{"formula": "Sr2P2S6", "sg": "P21/c", "case": "T/K = 600", "xc": "DFT (r2SCAN)", "frequency at 50% cumulative lattice thermal conductivity [cm^-1]": 34, "frequency at 90% cumulative lattice thermal conductivity [cm^-1]": 75}
{"formula": "hexagonal diamond silicon", "case": "T/K = 600", "xc": "DFT (r2SCAN)", "frequency at 50% cumulative lattice thermal conductivity [cm^-1]": 112, "frequency at 90% cumulative lattice thermal conductivity [cm^-1]": 241}